We ran r²SCAN on AlAg$_2$Ti$_2$ (I4/mmm, no. 139) and found that its R(300 nm) is 62 %, its luminous transmittance in daylight (10 nm film) is 16 % and its 300 nm reflectivity contrast between light polarizations is 7 points.